## TaGeSi (No. 153)
DFT-r2SCAN results
mass per unit volume: 10.25 g/cm^3
formation energy with respect to competing phases: 84 meV/atom
E_coh: 5.80 eV atom⁻¹
N(EF): 0.40 per eV per atom